First-principles data

Crystal & Symmetry & Method & Result \\
\hline
Sr$_4$SbNTe & Cmcm, #63 & r2SCAN+rVV10 & electron effective mass for density of states calculations 0.37 m₀; effective density of states for electrons at T = 300 K 5.6e+18 cm^-3; energy separation to the next conduction band 0.63 eV; hole mass 0.57 m₀; density of states effective mass of holes 0.89 m₀; valence-band effective DOS at 300 K 2.1e+19 cm^-3 \\
BaYFe$_4$O$_7$ & P2$_1$, #4 & r2SCAN+U & electron effective mass for density of states calculations 13 m₀; effective density of states for electrons at T = 300 K 1.2e+21 cm^-3; energy offset of the next same-spin conduction band 0.00 eV; energy separation to the opposite-spin conduction band minimum 0.20 eV; hole mass 33 m₀; density of states effective mass of holes 14 m₀ \\
RbScP2S6 & Fdd2 & r2SCAN+rVV10 & electron effective mass for density of states calculations 8.5 m₀; effective density of states for electrons at T = 300 K 6.3e+20 cm^-3; energy separation to the next conduction band 0.00 eV; hole mass 3.3 m₀; density of states effective mass of holes 7.2 m₀; valence-band effective DOS at 300 K 4.8e+20 cm^-3 \\
K$_5$BaH$_7$ & Cmcm, #63 & DFT (r2SCAN) & electron effective mass for density of states calculations 0.84 m₀; effective density of states for electrons at T = 300 K 1.9e+19 cm^-3; energy separation to the next conduction band 0.00 eV; hole mass 4.6 m₀; density of states effective mass of holes 8.1 m₀; valence-band effective DOS at 300 K 5.8e+20 cm^-3 \\
HgF2 & Fm-3m & DFT (r2SCAN) & electron effective mass for density of states calculations 0.32 m₀; effective density of states for electrons at T = 300 K 4.5e+18 cm^-3; hole mass 3.9 m₀; density of states effective mass of holes 10 m₀; valence-band effective DOS at 300 K 8.4e+20 cm^-3; splitting of the top two valence bands 0.00 eV \\
monoclinic BaCuIrO6 & C2, No. 5 & DFT (r2SCAN) & electron effective mass for density of states calculations 6.0 m₀; effective density of states for electrons at T = 300 K 3.7e+20 cm^-3; energy offset of the next same-spin conduction band 0.10 eV; hole mass 20 m₀; density of states effective mass of holes 16 m₀; valence-band effective DOS at 300 K 1.6e+21 cm^-3 \\
Ca3MnCl8 & R-3m & r2SCAN+U+rVV10 & electron effective mass for density of states calculations 0.98 m₀; effective density of states for electrons at T = 300 K 2.5e+19 cm^-3; energy offset of the next same-spin conduction band 0.10 eV; hole mass 2.7 m₀; density of states effective mass of holes 3.6 m₀; valence-band effective DOS at 300 K 1.7e+20 cm^-3 \\
cubic double perovskite lead magnesium tungstate & - & DFT (r2SCAN) & electron effective mass for density of states calculations 2.7 m₀; effective density of states for electrons at T = 300 K 1.1e+20 cm^-3; energy separation to the next conduction band 0.00 eV; hole mass 0.53 m₀; density of states effective mass of holes 1.2 m₀; valence-band effective DOS at 300 K 3.3e+19 cm^-3 \\
BaGa(BO3)F2 & P63/m & DFT (r2SCAN) & electron effective mass for density of states calculations 0.50 m₀; effective density of states for electrons at T = 300 K 8.8e+18 cm^-3; energy separation to the next conduction band 1.19 eV; hole mass 3.8 m₀; density of states effective mass of holes 13 m₀; valence-band effective DOS at 300 K 1.1e+21 cm^-3 \\
TlCrF$_3$ & P4/mbm, #127 & r2SCAN+U & electron effective mass for density of states calculations 1.2 m₀; effective density of states for electrons at T = 300 K 3.2e+19 cm^-3; energy offset of the next same-spin conduction band 0.00 eV; hole mass 4.4 m₀; density of states effective mass of holes 7.4 m₀; valence-band effective DOS at 300 K 5.1e+20 cm^-3 \\
BiCrPaO$_6$ & P$\bar{3}$1c, #163 & DFT (r2SCAN) & electron effective mass for density of states calculations 9.5 m₀; effective density of states for electrons at T = 300 K 7.3e+20 cm^-3; energy offset of the next same-spin conduction band 1.31 eV; hole mass 7.3 m₀; density of states effective mass of holes 8.1 m₀; valence-band effective DOS at 300 K 5.8e+20 cm^-3 \\
MnAu2(CN)8·8H2O & P-1 & r2SCAN+rVV10 & electron effective mass for density of states calculations 3.3 m₀; effective density of states for electrons at T = 300 K 1.5e+20 cm^-3; energy offset of the next same-spin conduction band 0.08 eV; energy separation to the opposite-spin conduction band minimum 0.00 eV; density of states effective mass of holes 12 m₀; valence-band effective DOS at 300 K 9.8e+20 cm^-3 \\